Simulation summary

Sc3AsTe3 (P63/m) by r²SCAN+rVV10 (remark: without LO-TO splitting) => ω_max(Γ) 282 1/cm